Simulation summary

HISS run on B2 FeSi, +1% biaxial strain in the (001) plane finished: volume = 9.9 Å³/atom
Stillinger-Weber (force field) run on ordered Cd0.4Hg0.6S0.2Se0.2Te0.6 (space group Cm, #8) finished: volume = 30.6 Å³/atom
r2SCAN+D3(BJ)-ATM run on ordered Ba0.75Ca0.25Se (space group P4/mmm, #123) finished: volume = 33.9 Å³/atom
HSE06 run on Y2InGaSe (space group Cm) finished: volume = 24.1 Å³/atom
PBEsol run on Ti2VAlN2 (space group Imm2) finished: volume = 11.6 Å³/atom
SevenNet-l3i5+D3(BJ) (machine-learned potential) run on Al2NP (space group Pmc21), -4.5% uniaxial strain along [010] finished: volume = 13.9 Å³/atom
PBE0 run on ScGaN2 (space group Amm2) finished: volume = 10.4 Å³/atom
HSE06 run on SrCaSn2S4 (space group P2/m) finished: volume = 25.4 Å³/atom
PBEsol run on ordered Sn0.5Ge0.5O2 (space group Cmmm, #65), +1.5% biaxial strain in the (001) plane finished: volume = 11.0 Å³/atom
r²SCAN run on Ta10CoCu (space group C2/m) finished: volume = 17.0 Å³/atom
r2SCAN+SOC run on ordered PbS0.25Se0.75 (space group Pmmm, #47) finished: volume = 28.6 Å³/atom
PBEsol run on WRuCoNi (space group Pmmm, #47), +1% biaxial strain in the (001) plane finished: volume = 12.4 Å³/atom